Calculated properties

Formula  Symmetry  Theory  Result
BaAg2Au4  I4/mmm  r2SCAN meta-GGA  quadrupole coupling size (Au) 216 MHz; highest NQR line (Au) 117 MHz
hexagonal AuAgY2S4  No. 187  r2SCAN+rVV10  quadrupole coupling size (Au) 638 MHz; highest NQR line (Au) 319 MHz
orthorhombic AlZn2AuLa  No. 44  r2SCAN meta-GGA  quadrupole coupling size (Au) 96.1 MHz; highest NQR line (Au) 49.0 MHz
TiPd4Au  Cmme  r2SCAN meta-GGA  quadrupole coupling size (Au) 228 MHz; highest NQR line (Au) 119 MHz
orthorhombic IrNbTa6  No. 65  r2SCAN meta-GGA  quadrupole coupling size (Ir) 40.8 MHz; highest NQR line (Ir) 20.9 MHz
tetragonal InHgLiF6  No. 102  r2SCAN meta-GGA  quadrupole coupling size (Hg) 116 MHz; highest NQR line (Hg) 58.8 MHz
HfAu4Zn3  P4/mmm  r2SCAN meta-GGA  quadrupole coupling size (Au) 43.9 MHz; highest NQR line (Au) 24.6 MHz
cubic Sn4Ir4Ca3  No. 217  r2SCAN meta-GGA  quadrupole coupling size (Ir) 142 MHz; highest NQR line (Ir) 71.2 MHz
La3MgIr2  Ibam  r2SCAN meta-GGA  quadrupole coupling size (Ir) 430 MHz; highest NQR line (Ir) 237 MHz
tetragonal ZnAu4Cu2  No. 139  r2SCAN meta-GGA  quadrupole coupling size (Au) 231 MHz; highest NQR line (Au) 120 MHz
orthorhombic SnIrTi  No. 62  r2SCAN meta-GGA  quadrupole coupling size (Ir) 199 MHz; highest NQR line (Ir) 113 MHz
tetragonal Sn4AuAg3Sr2  No. 115  r2SCAN meta-GGA  quadrupole coupling size (Au) 37.4 MHz; highest NQR line (Au) 18.7 MHz
KNa3Au2Sb2  Pm  r2SCAN+rVV10  quadrupole coupling size (Au) 560 MHz; highest NQR line (Au) 291 MHz
tetragonal Au2LaGe2  No. 139  r2SCAN meta-GGA  quadrupole coupling size (Au) 129 MHz; highest NQR line (Au) 64.7 MHz
La6PdAu2C  P21/c  r2SCAN meta-GGA  quadrupole coupling size (Au) 209 MHz; highest NQR line (Au) 119 MHz
La2Ir3Ge  R-3m  r2SCAN meta-GGA  quadrupole coupling size (Ir) 372 MHz; highest NQR line (Ir) 201 MHz; field gradient Vzz (Ge) -0.66 ×10²¹ V/m²; quadrupole coupling size (Ge) 3.13 MHz; highest NQR line (Ge) 0.521 MHz
tetragonal IrRuSrP2  No. 119  r2SCAN meta-GGA  quadrupole coupling size (Ru) 19.0 MHz; highest NQR line (Ru) 5.70 MHz; field gradient Vzz (Ir) 14.9 ×10²¹ V/m²; field gradient's asymmetry (Ir) 0.00; quadrupole coupling size (Ir) 294 MHz; highest NQR line (Ir) 147 MHz
CaAu2Ga5  C2/m  r2SCAN meta-GGA  quadrupole coupling size (Au) 154 MHz; highest NQR line (Au) 78.9 MHz
tetragonal AuPdHf4  No. 123  r2SCAN meta-GGA  quadrupole coupling size (Au) 293 MHz; highest NQR line (Au) 147 MHz
Pd2Cu2AgAu2  C2/m  r2SCAN meta-GGA  quadrupole coupling size (Au) 76.2 MHz; highest NQR line (Au) 38.5 MHz
orthorhombic Sn2AuNi  No. 59  r2SCAN meta-GGA  quadrupole coupling size (Au) 332 MHz; highest NQR line (Au) 166 MHz
triclinic AuBi2F12  No. 2  r2SCAN+rVV10  quadrupole coupling size (Au) 319 MHz; highest NQR line (Au) 160 MHz
monoclinic Hg2RbF8  No. 12  r2SCAN+rVV10  quadrupole coupling size (Hg) 117 MHz; highest NQR line (Hg) 62.0 MHz
rhombohedral HgSrK2Cl6  No. 146  r2SCAN+rVV10  quadrupole coupling size (Hg) 24.2 MHz; highest NQR line (Hg) 12.1 MHz